Calculated properties

r²SCAN gives monoclinic BaWTeO5F2 (P2_1/c) an energy offset between the first and second valence bands of 0.10 eV.

r²SCAN predicts that monoclinic BaGaNbO5 (C2/c) has an energy offset between the first and second valence bands of 0.07 eV.

r²SCAN predicts that BaPtP2O7 (Pnma) has an energy offset between the first and second valence bands of 0.00 eV.

r2SCAN+rVV10 predicts that C14H14N4S4 (C2/c) has an energy offset between the first and second valence bands of 0.00 eV.